First-principles data

According to hybrid DFT (HSE06), CrP2Se6 in R3, No. 146 (-1.5% (0001) biaxial strain) has a largest on-site spin moment of 3.078 Bohr magnetons.
According to MN15-L, CdRhSr2N in P4/mmm, No. 123 (+2% uniaxial strain parallel to [001]) has a mean density of states in a window of roughly ±0.2 eV centred on EF of 0.430 states/eV per atom.
According to DFT (LDA), Au2NiCo3Mn2N in Fmm2, No. 42 has a computed band gap Eg of 0.00 eV.
According to rMS-RPBEl, InHf4C2As in P-6m2, No. 187 (remark: doubtful: it includes the strain energy of another functional's geometry) has an E_f of -0.89 eV per atom.